Simulation summary

SrSnP [P4/nmm] by BLYP (remark: doubtful: the average over energy may be far from the value at the Fermi level itself, and can even change the other way) -> electronic DOS in a window of about ±0.4 eV centered on the Fermi energy 0.274 states/eV per atom
(11-20)-oriented GaInTe₂ surface [No. 166], 8.4 Å film by SCAN -> electronic DOS in a window of about ±0.2 eV centered on the Fermi energy 0.351 states/eV per atom
Ge₃Sc₂Se₃Te₃ [No. 2], sulfur on the selenium site (6-fold site), 1 in 9 by DFT (PBEsol) -> lattice constant a 5.614 Å, unit cell dimension b 6.971 Å, length of lattice vector c 7.941 Å, mean dopant-site bond length (CN = 6) 2.776 Å, atomic volume change ΔΩ/Ω0 -0.690 %
RuB₂ [No. 59], cobalt on the ruthenium site, 1 in 8 by DFT (PBEsol) -> electronic DOS in a window of about ±0.4 eV centered on the Fermi energy 0.305 states/eV per atom
(10-10)-oriented Li₂NaH₃ surface [No. 164], 7.9 Å film by DFT (LDA) (remark: doubtful: it includes the strain energy of another functional's geometry) -> surface energy per unit area 0.89 J m⁻²
In4P3Sb [I-42m] by PBE+D3(BJ) -> bulk modulus 58 GPa
Li2MnFeV2O8 [C2/m] by DFT (r2SCAN) -> highest Gamma-point phonon wavenumber of the calculated cell 851.5 1/cm, maximum site-projected spin moment 4.046 Bohr magnetons, ΔE_mix vs. Cmcm LiMnVO₄ and Cmcm LiFeVO₄ -2.727 meV/atom
WTe₂, 2D sheet by hybrid DFT (HSE06) -> E_vac − E_CBM 3.47 eV